Simulation summary

crystal & case & theory & remark & activation energy from the adsorbed state [eV] & TS energy relative to separated reactants [eV] \\
\hline
amorphous SiO₂ dried to 1.4 free OH per nm², with strained Si atoms exposed & reaction GeCl4 → GeCl3* + Cl* (opening one of the surface's Si-O bonds), lateral cell area: 1.45 nm² & r2SCAN+rVV10 & this method missed its lab check on barriers; one patch of a glass that a learned potential made; the slab has a lower form & 0.47 & -0.10 \\